Computed values

According to RPBE//r2SCAN+rVV10, the reaction O-H* + SiH3(NEt2) → O-SiH3* + HNEt2 (first ligand exchange) on amorphous SiO$_2$ with an areal OH density of 4.1 groups/nm² (1.45 nm² supercell) (remark: r2SCAN+rVV10 missed its lab check on barriers; one patch of a glass that a learned potential made) has an activation barrier, largest rise from a minimum to a saddle of 0.60 eV.

According to rev-vdW-DF2//r2SCAN+rVV10, the reaction AlCl3 → AlCl2* + Cl* (dissociative adsorption) on bare Si(100)-p(2×2) with asymmetric dimers (cell area 1.18 nm²) (remark: r2SCAN+rVV10 missed its lab check on barriers; a lower path may exist; the saddle may be that of another motion) has a barrier height ΔE‡ referenced to the adsorbed reactant state of 0.42 eV, an E$_{TS}$ relative to the separated reactants of -1.65 eV and an activation barrier for the reverse reaction of 0.29 eV.

According to HSE06-D3(BJ)//r2SCAN+rVV10 with a CCSD(T) cluster correction, the reaction O-H* + TiCl4 → O-TiCl3* + HCl (first ligand exchange) on Ge(100)-(2×1), with one OH and one H on each dimer, and every OH on the same side of the row (1.28 nm² cell) (remark: r2SCAN+rVV10 missed its lab check on barriers) has a forward reaction barrier from the adsorbed state of 0.81 eV, a transition state energy with respect to the isolated reactants of -0.50 eV, a reverse activation energy from the adsorbed products of 0.54 eV and an overall barrier height, largest energy difference between any state and a later, higher one, counting desorption of 0.81 eV.

At the rev-vdW-DF2//r2SCAN+rVV10 level, the reaction N-H* + HfCl4 → N-HfCl3* + HCl (first ligand exchange) on β-Si$_3$N$_4$(0001) substrate with reactive-site densities of 6.0 NH$_2$/nm² and 6.0 NH/nm² (1.50 nm² supercell) (remark: r2SCAN+rVV10 missed its lab check on barriers; a higher saddle may lie on the way; a lower path may exist) shows a forward reaction barrier from the adsorbed state of 0.92 eV.